We ran DFT-PBEsol on Pt4Al7Sn (P-43m) (remark: doubtful) and found that its DOS near E_F (about ±0.4 eV) is 0.371 states/eV per atom.
When Fe2Pd3Cu (P4/mmm) is calculated with EAM (force field), the arithmetic mean of the Voigt and Reuss shear moduli is 50.02 GPa, the Young's modulus (Voigt–Reuss–Hill average) is 136.5 GPa, the single-crystal elastic constant C11 is 253.1 GPa, the single-crystal elastic constant C12 is 105.3 GPa, the single-crystal elastic constant C13 is 152.4 GPa and the single-crystal elastic constant C33 is 188.1 GPa.
When NaSbSe2 (R-3m) (on the lattice of NaGdSe2) is calculated with DFT-HSE06 (remark: without LO-TO splitting), the highest Γ-point phonon frequency is 188 cm⁻¹.
When Li2CaMgBr6 (R3) is calculated with DFT-r2SCAN, the hole effective mass m_h* harmonically averaged over directions is 1.006 mₑ and the max. Γ phonon freq. (computed cell) is 281.4 cm⁻¹.
When Na2CaHfTe4 (P2/m) (-2.4% biaxial strain in the (001) plane, other dimensions held) is calculated with PET-OMAD-S (machine-learned potential) (remark: without LO-TO splitting), the highest Γ-point phonon frequency is 217 cm⁻¹.
When Hf3ZrV2N6 (P-6m2) is calculated with DFT-r2SCAN, the calculated bandgap is 0.00 eV.
When BaLaIr2Ge6 (Amm2) is calculated with DFT (LDA), the DOS near E_F (about ±0.2 eV) is 0.315 states/eV per atom.
We ran DFT-r2SCAN on PbCl3 (Fm-3m) and found that its V/N is 38.8 Å^3/atom.